Simulation summary

formula & symmetry & system & experiment & functional & result \\
\hline
Bi3Mg2Br4 & P3 & - & - & HSE06 & theoretical band gap 0.32 eV \\
Cd$_3$ZnNb$_4$O$_{14}$ & No. 5 & (21$\bar{1}$) face & - & PBEsol & surface energy 0.87 J/m2 \\
Hg$_3$Cd$_2$Be$_5$Te$_{10}$ & No. 122 & - & - & r²SCAN+rVV10 & volume 27.7 Å³/atom \\
CaMgS$_2$ & No. 141 & - & - & r²SCAN & bulk modulus 69 GPa \\
TiSiS & No. 129 & - & - & r²SCAN & volume 14.9 Å³/atom \\
LaNiSi & No. 198 & - & - & r²SCAN, from the Fermi surface & mean plasma frequency 2.15 eV \\
CdInBr3 & Pnma & - & - & r²SCAN+rVV10 & bulk modulus 28 GPa \\
CaYGa$_4$ & No. 191 & - & - & r²SCAN & formation energy -0.68 eV/atom \\
Bi12HfO20 & I23 & - & - & r²SCAN & density 9.24 g/cm³; energy above competing phases 24 meV/atom; cohesive energy 4.23 eV/atom \\
Na$_5$In$_2$Ga$_3$O$_{10}$ & No. 12 & - & - & r²SCAN & formation energy -1.95 eV/atom \\
Ho3Ir & Pnma & - & - & r²SCAN & volume 26.1 Å³/atom \\
TlGa$_{19}$As$_{20}$ & No. 82 & - & - & r²SCANh & density 5.49 g/cm³; energy above competing phases 9 meV/atom \\
Li$_8$Ba$_3$Ca$_3$Si$_4$N$_{12}$ & No. 3 & - & - & HSE06 & theoretical least direct gap 3.12 eV \\
CaCuSb & No. 194 & (11$\bar{2}$4) face & - & r²SCAN & surface energy 0.79 J/m2 \\
cobalt monoboride & No. 63 & - & - & r²SCAN & bulk modulus 301 GPa \\
MgBeSn$_2$P$_4$ & No. 82 & - & - & HSE06 & theoretical band gap 1.90 eV \\
Na$_5$Mg$_{10}$In$_4$GaTe$_{20}$ & No. 82 & - & - & r²SCAN+rVV10 & net magnetic moment 0.00 μB/atom \\
Cs4ZnSe3 & P21/m & - & - & r²SCAN & theoretical band gap 2.31 eV \\
α-titanium sesquioxide & - & - & density = 4486 kg/m³, or 4.486 g/cm³ (corundum type), cohesive energy = 6.641 eV per atom (heats of formation) & r²SCAN & density 4.63 g/cm³; cohesive energy 6.74 eV/atom; states at Fermi level 0.215 per eV per atom \\
CsAgHfSe$_2$S & No. 11 & - & - & DD-RSH-CAM with spin-orbit coupling & theoretical band gap 1.71 eV \\
SrP$_3$ & No. 12 & - & - & r²SCAN+rVV10 & mean surface energy of the equilibrium shape 0.77 J/m²; share of the equilibrium shape on its main form of face 33 %; flatness of the equilibrium shape 1.17; elongation of the equilibrium shape 1.09; sphericity of the equilibrium shape 0.92; formation energy of a 5 nm particle -0.657 eV per atom \\
CsNbWO$_5$F$_2$ & No. 4 & - & - & r²SCAN+rVV10 & bulk modulus 47 GPa \\
KW$_6$Te$_8$ & No. 148 & - & - & r²SCAN & net magnetic moment 0.00 μB/atom \\
SrBiZnVO$_6$ & No. 62 & - & - & r²SCAN & formation energy -2.31 eV/atom \\